{"formula": "wurtzite GaN", "sg": "P63mc", "case": "H on N's site, neutral, H relaxed off the site, like an interstitial beside a vacancy", "xc": "PBEsol", "remark": "from a small supercell, whose images affect the defect strongly", "H–Ga distance for the 2 nearest Ga atoms among the neighbors of H and of its initial site [Å]": 1.67, "H–Ga bond-stretching force constant k (2 closest Ga among the neighbours of H and of its original site) [eV/Å²]": 4.0, "H–N distance for the 3 nearest N atoms among the neighbors of H and of its initial site [Å]": 2.55, "H–N bond-stretching force constant k (3 closest N among the neighbours of H and of its original site) [eV/Å²]": 2.2, "d(H–N) for the 4th closest N atom among the neighbours of H and of its initial site [Å]": 2.56, "longitudinal spring constant between hydrogen and its 4th nearest nitrogen atom among the neighbors of its relaxed and initial positions [eV/Å²]": 2.2}